Simulation summary

Q: What does r²SCAN+rVV10 give for one HF molecule in GeO₂ (amorphous) (lowest-energy site in one cell, centered 2.44 Å from the nearest atom of the pristine glass, shortest contact H–O 1.61 Å) (remark: not checked against measurements; a learned potential made the glass)?
A: The energy of solution from the gas phase (negative if energetically favourable) is -0.66 eV and the E_sol(with ZPE) − E_sol(without ZPE) is 0.08 eV.

Task: estimate the DFT (r2SCAN) result for a potassium atom occupying a niobium lattice site (KNb) in B₂Nb [P6/mmm] (remark: not checked against measurements; the ideal crystal is unstable in this method).
Answer: dissolution energy of K with elemental bulk K and Nb as reference states 5.33 eV

Q: What does DD-PBE0 on r²SCAN geometries give for iron interstitial in amorphous HfO₂ (net charge +2, Fermi energy at midgap, cell average over ground-state sites) (remark: not checked against measurements; a learned potential made the glass; the glass settled further in some cells)?
A: The formation energy with μ_Fe set to the energy of an isolated Fe atom is -4.02 eV.

Q: What does DFT (r2SCAN) give for interstitial C in Mo3Al [Pm-3n] (most stable site, C next to 4 Mo and 2 Al, C taken from diamond) (remark: not checked against measurements)?
A: The energy of solution ΔE_sol (ZPE not included) is 2.57 eV.

Q: What does PBEsol on r²SCAN geometries give for Ir on Si's site in NiSi [Pnma] (rich limits set by the pure elements or spontaneous vacancies, ignoring other compounds) (remark: not checked against measurements)?
A: The dissolution energy of Ir from bulk Ir (Ni-rich) is 1.15 eV and the dissolution energy of Ir from bulk Ir (Si-rich) is 2.33 eV.

Task: estimate the optB86b-vdW on r²SCAN geometries result for a silver atom occupying a tantalum lattice site (AgTa) in AlCTa₂ [P6₃/mmc] (remark: not checked against measurements).
Answer: dissolution energy of Ag with elemental bulk Ag and Ta as reference states 3.07 eV

Task: estimate the RPBE on r²SCAN geometries result for interstitial Ga in NbN [P-6m2] (remark: not checked against measurements).
Answer: solution energy of Ga relative to bulk Ga 9.44 eV

Q: What does optB86b-vdW on r²SCAN geometries give for a beryllium atom occupying a nickel lattice site (BeNi) in Ni₂Si [Pnma] (most stable of the symmetry-inequivalent sites) (remark: not checked against measurements)?
A: The dissolution energy of Be with elemental bulk Be and Ni as reference states is 0.84 eV.